Simulation summary

orthorhombic BaCrF$_{5}$ (P2$_{1}$2$_{1}$2$_{1}$, orthorhombic)
functional: r2SCAN+U
remark: without LO-TO splitting
highest zone-center phonon frequency: 632 cm-1

orthorhombic SrBiO$_{2}$I (Cmcm, orthorhombic), CB electrons
functional: HSE06 + SOC
highest power factor over relaxation time (300 K): 10 ×10¹⁰ W/(m K² s)
highest power factor over relaxation time (600 K): 19 ×10¹⁰ W/(m K² s)
highest power factor over relaxation time (900 K): 28 ×10¹⁰ W/(m K² s)